First-principles data

| Crystal | Space group | Case | Theory | Remark | Result |
|---|---|---|---|---|---|
| trigonal Te | P3221 | +0.8% uniaxial strain along [1-100] | SevenNet-l3i5 (machine-learned potential) | - | elastic strain energy 0.055 meV atom⁻¹; σ_uniaxial (tensile > 0) 0.056 GPa |
| BP | P63/mmc | +1% uniaxial strain along [1-100] | rev-vdW-DF2 | - | elastic strain energy 1.835 meV atom⁻¹; σ_uniaxial (tensile > 0) 3.756 GPa |
| wurtzite boron nitride | - | -3% uniaxial strain along [11-20], other dimensions held | PBEsol | - | elastic strain energy 16.86 meV atom⁻¹; σ_uniaxial (tensile > 0) -31.15 GPa |
| ZrCoBi | F-43m | -1% uniaxial strain along [001] | MACE-MPA-0 (machine-learned potential) | - | elastic strain energy 1.391 meV atom⁻¹; σ_uniaxial (tensile > 0) -2.252 GPa |
| ordered CdSe0.4Te0.6 | R3m | +2.25% shear strain between [1-100] and [11-20] | bond-order (force field) | - | elastic strain energy 0.874 meV atom⁻¹; tangential stress 0.399 GPa |
| Sb4Se3SI4 | Pm | -2% uniaxial strain along [100] | r2SCAN | doubtful: it includes the strain energy of another functional's geometry | elastic strain energy 5.420 meV atom⁻¹ |
| TiSi2O6 | C2 | -0.8% biaxial strain in the (001) plane | PET-MAD-S 1.6+D3(BJ) (machine-learned potential) | - | elastic strain energy 0.349 meV atom⁻¹; average in-plane stress (tensile positive) -0.506 GPa |
| Ba2HfO4 | I4/mmm | -3% uniaxial strain along [001], other dimensions held | PBEsol | - | elastic strain energy 11.08 meV atom⁻¹; σ_uniaxial (tensile > 0) -7.296 GPa |